1. cubic BiFe₆La₁₂ (Im3̄): r2SCAN log-log slope of magnetic moment versus volume 0.92, incompressibility K 35.3 GPa
2. monoclinic La₂Sc (C2/m): r2SCAN log-log slope of magnetic moment versus volume 1.40, incompressibility K 28.7 GPa